DFT results

cyclo[CH(CH2CH3)CH2CH2CH2CH2] on Ru/Si-terminated CsCl-type RuSi(110) by detailed balance with unit sticking on r²SCAN+rVV10//rev-vdW-DF2 (remark: the same calculation in rev-vdW-DF2 missed its lab check on binding energies) => log10 of the rate constant for desorption in s⁻¹ at 200 °C 8.0, log10 of the rate constant for desorption in s⁻¹ at 300 °C 9.6, log10 of the rate constant for desorption in s⁻¹ at 400 °C 10.7
a-InGaZnO4 model prepared by cooling at 3 K/ps, Zn atom (bonded to 4 O; 2.99 Å from the defect) at interstitial H (charge -1; as H on metal; nearest metals Zn at 1.5 Å, Ga at 2.5 Å, Ga at 2.7 Å, In at 2.9 Å and Ga at 3.0 Å) by HSE06 on r²SCAN geometries (remark: such values missed their lab check; a learned potential made the glass; usually not the lowest form at this charge; includes a lasting rearrangement of the glass) => QCC C_Q for Zn-67 18.8 MHz
transition state of the gas-phase oxidative addition Ir(acac)(CO)2 + N2H4 → Ir(acac)(NH2)2(CO)2, singlet path; acac: acetylacetonate by ωB97X-D3(BJ) (remark: spin-contaminated) => unsigned imaginary frequency νi 671 cm-1, net Hirshfeld charge on the first reactant moiety -0.10 e, magnitude of the net spin population on the first reactant's atoms 0.36
Ru(CH2CHCH2)* → Ru(CH2CHCH)* + H* on Ru(0001) by r²SCAN+rVV10//rev-vdW-DF2 (remark: the same calculation in rev-vdW-DF2 missed its lab check) => energy barrier for the surface reaction from the adsorbed initial state 0.30 eV
bare AlN(10-10), band of the Mo-O stretch of O bonded to Al and Mo (mixed with the Al-O stretch of O bonded to Al and Mo; one mode per cell) at the reacting site after the step MoO2Cl2 → MoO2Cl* + Cl*, in-plane cell area of 0.9 nm² by DFT-PBEsol (remark: the product may have lower forms) => ⟨d⟩ of the stretching bonds 1.832 Å
Si adlayer on the mixed Co/Si-terminated CoSi2(110) surface, in-plane cell area 1.21 nm² by RPBE//rev-vdW-DF2 (remark: not checked against measurements) => E_f per adsorbate at 0.8 nm⁻² (average, referenced to SiH4(g) and H2(g)) -0.07 eV, E_f per adsorbate at 12.4 nm⁻² (average, referenced to SiH4(g) and H2(g)) -0.11 eV, E_f per adsorbate at 14.8 nm⁻² (average, referenced to SiH4(g) and H2(g)) -0.10 eV
a-In–Ga–Zn–O with cation ratio In:Ga:Zn = 2:1:3, O atom (neighbours Ga at 1.83 Å (which has 3 O), Zn at 2.00 Å (5 O), Ga at 2.10 Å (5 O), Zn at 2.15 Å (5 O); 3.43 Å from the defect) at an O vacancy (charge +1; the missing O was bonded to 1 In, 1 Ga and 1 Zn; nearest metals Ga at 2.0 Å, Zn at 2.2 Å, In at 2.3 Å, In at 2.9 Å and Zn at 3.2 Å) by HSE06 on r²SCAN geometries (remark: not checked against measurements; a learned potential made the glass; this form is never the stable one in HSE06) => isotropic ¹⁷O hyperfine constant a_iso -18.2 MHz, ¹⁷O hyperfine coupling Axx (smallest-magnitude principal value) -7.9 MHz, principal ¹⁷O HFCC (middle in magnitude) -8.3 MHz, largest-magnitude principal value of the ¹⁷O hyperfine tensor -38.5 MHz
gas-phase oxygen atom transfer reaction Co(CO)2(NO) + N2O → CoO(CO)2(NO) + N2 by PBE0-D3(BJ) on a saddle from the learned potential OrbMol-v2 (remark: not checked against measurements; DFT didn't confirm this saddle; spin-contaminated) => singlet transition-state energy without ZPE relative to the free reactants 175.5 kJ/mol, transition-state electronic energy relative to the separated reactants (triplet path, step 2 of 2) 108.0 kJ/mol
post-reactive complex for SiH3N(CH3)2 + SiH2Cl2 → SiH3SiHCl2 + HN(CH3)2 (silylation, gas phase), in the singlet electronic state by ωB97X-D3(BJ) => Si-N bond length (bond that breaks during the reaction) 3.28 Å, Si-N MBO (bond broken on reaction) 0.00, H-Si bond length (bond that breaks during the reaction) 2.59 Å, H-Si MBO (bond broken on reaction) 0.00, internuclear distance R(Si–Si) of the bond created by the reaction 2.32 Å, bond order (Mayer) of the Si-Si bond created by the reaction 0.93
4H-SiC, pair made of a missing C atom and Al at the Si position, 4H polytype, charge -2, spin 1/2, on the hexagonal site of Si and the quasi-cubic site of C, about Cs symmetry, nucleus: C with 4 Si at 1.85 to 1.90 Å, 1.9 Å from the atom with the most spin, mean of 2 alike by PBEsol on HSE06 geometries => A_iso(¹³C) 5.53 MHz, dipolar part of the ¹³C hyperfine interaction, (A∥ − A_iso)/2 1.62 MHz, local spin population from Voronoi analysis 0.017 electrons
acetic acid adsorbed on bare bixbyite Y2O3(111), non-dissociative adsorption, θ = 0.52 nm⁻² by r²SCAN+rVV10 (remark: at best metastable, as a reacted form is lower in r2SCAN+rVV10) => net Bader charge of the adsorbate -0.28 e, E_vac(after adsorption) − E_vac(before adsorption) 0.12 eV
the reaction Co(CH3CH(CH3)NCHCNCH(CH3)CH3)* → Co* + CH3CH(CH3)NCHCNCH(CH3)CH3* on Co/Si-terminated CoSi(100) by harmonic transition-state theory on rev-vdW-DF2 (remark: this method missed its lab check on barriers) => log10(kf/s⁻¹) at 200 °C 0.8, log10(kf/s⁻¹) at 300 °C 3.0, log10(kf/s⁻¹) at 400 °C 4.6, log10 of the reverse rate constant in s⁻¹ at 300 °C, per site at unit coverages 7.3